Calculated properties

amorphous indium-gallium oxide (1:5 In:Ga), O atom (bonded to 3 Ga; 3.19 Å from the defect) at an O vacancy (charge +2; the missing O was bonded to 1 In and 2 Ga; nearest metals Ga at 2.1 Å, Ga at 2.4 Å, In at 2.5 Å, Ga at 3.6 Å and Ga at 3.6 Å) by r2SCAN (remark: such values missed their lab check; a learned potential made the glass; includes a lasting rearrangement of the glass; the sign means little, as η is near 1) -> quadrupole coupling C_Q of ¹⁷O 5.11 MHz, field-gradient asymmetry η 0.92
Al3GaP4 (P-43m, no. 215), Ga-site C, chemically ordered alloy by r2SCAN -> Bader charge of the C atom (defect charge +1) -1.09 e, Bader charge of the C atom (defect charge 0) -0.84 e, Bader charge of the C atom (defect charge -1) -1.72 e